compound, system, theory, remark, result
silicon (100) surface in the 2×1 reconstruction with one fluorine atom at each end of every dimer, "etch step F2(g) → F (on a further Si) + F (on a further Si and its neighbour Si), with the surface's Si-Si parted (the first reaction of F2 near the C-Si dimer bond of (*Si)2(*SiF)CF; C in place of the reacting Si atom), simulation cell of 1.18 nm²", rev-vdW-DF2//r2SCAN+rVV10, not checked against measurements, adsorption energy E_ads before reaction (negative = exothermic) -0.17 eV; reaction energy ΔEr (product relative to isolated reactants) -5.81 eV
α-cristobalite SiO₂(101) with a single-silanol surface concentration of 4.9 × 10¹⁴ cm⁻², "reaction O-Zr(C5H5)(NMe2)2* + NH2 → O-Zr(C5H5)(NMe2)(NMeCH2)* + NH3 (hydrogen abstraction by a radical; following O-H* + ZrCp(NMe2)3 → O-Zr(C5H5)(NMe2)2* + HNMe2; the grafted Zr is bonded to one O of the surface), in-plane supercell area of 1.63 nm²", rev-vdW-DF2//r2SCAN+rVV10, not checked against measurements; no other adsorption site was searched, adsorption energy E_ads of the reactant (negative = exothermic) -0.27 eV
H-terminated Si₀.₅Ge₀.₅(100)-(2×1) surface with one H per dimer atom, "etch step (*Ge)GeF3 + HF(g) → *GeH + GeF4(g) (HF breaking the last Ge-Ge back bond; once the site has reacted with 2 HF), surface area of 1.22 nm² per cell", ωB97M-V//r2SCAN+rVV10 with a CCSD(T) cluster correction, not checked against measurements; one random arrangement of the alloy, "E_ads before reaction (negative = bound) -0.36 eV; reaction energy from the separated reactants to the separated products 0.32 eV; final-state energy before desorption, relative to the separated reactants 0.00 eV; product desorption energy 0.32 eV"
β-Si3N4(0001) with 6.0 NH2 and 6.0 NH per nm², "etch step (*N)Si(OH)3 + HCOOH(g) → *NH + Si(OCHO)(OH)3(g) (HCOOH breaking the last Si-N back bond; once the site has reacted with 2 H2O), 1.50 nm² cell", RPBE//r2SCAN+rVV10, not checked against measurements, "E_ads before reaction (negative = bound) -0.39 eV; reaction energy from the separated reactants to the separated products -0.71 eV; final-state energy before desorption, relative to the separated reactants -0.97 eV; product desorption energy 0.26 eV"
otherwise hydrogen-terminated Si(001) 2x1 surface, "reaction B2H6(g) → BH3* + BH3(g) (dissociative adsorption; one BH3 stays on the C atom) at the two atoms of one dimer (bare Si and bare C), A = 2.36 nm² per surface cell", ωB97M-V//r2SCAN+rVV10, not checked against measurements, E_ads before reaction (negative = bound) -0.29 eV